Computed values

a-InGaZnO₄ at a low density of 5.53 g/cm³, 24 In atoms, pristine, quenched model 7
functional: DFT-r2SCAN
remark: not checked against measurements; a learned potential made the glass
initial-state ΔBE(In 1s), avg. of the 15 atoms bonded to 5 O vs. avg. of all In: 0.03 eV
initial-state ΔBE(In 1s), avg. of the 8 atoms bonded to 6 O vs. avg. of all In: -0.09 eV